Calculated properties

[DFT (PBEsol)] Ba2ZnSb2 (Ibam), -0.5% biaxial strain in the (001) plane: energy relative to the unstrained cell = 0.503 meV/atom, mean in-plane stress, positive in tension = -0.434 GPa
[DFT (PBEsol)] Ga3AlN4 (Pm), at 16 GPa: volume = 10.4 Å³/atom